Simulation summary

Q: What does r²SCAN-D4//ωB97X-D3(BJ) give for gaseous ReO(OH)⁺ (quartet, cation of: hydroxooxorhenium) (remark: the doublet is spin-contaminated, so the true gap may differ much)?
A: The electronic energy of the doublet relative to the quartet is 0.46 eV.

Q: What does r²SCAN-D4//ωB97X-D3(BJ) give for gaseous WCp (name: (cyclopentadienyl)tungsten) (remark: the doublet is spin-contaminated, so the true gap may differ much; a ground state's spin is unsure; a structure keeps a stray imaginary mode)?
A: The electronic energy of the doublet relative to the quartet is 0.33 eV.

Q: What does ωB97M-V//ωB97X-D3(BJ) give for gaseous Mo(CO)(NH3)⁻ (quartet, anion of: ammine(carbonyl)molybdenum) (remark: the doublet is spin-contaminated, so the true gap may differ much; spin-contaminated)?
A: The electronic energy of the doublet relative to the quartet is 0.46 eV.

Task: estimate the r²SCAN-D4//ωB97X-D3(BJ) result for gaseous Os(OH)4⁻ (quartet, anion of: tetrahydroxoosmium) (remark: the doublet is spin-contaminated, so the true gap may differ much).
Answer: electronic energy of the doublet relative to the quartet 0.50 eV